crystal  symmetry  functional  result
Co4Pd12S7  I-43m  r²SCAN  maximum atomic magnetic moment μ_max 1.83 Bohr magnetons; energy of the lowest non-ferromagnetic order relative to the ferromagnetic state -8 meV per magnetic atom
Nb2Cr4C3  No. 123  r²SCAN  formation energy from the elements -0.21 eV atom⁻¹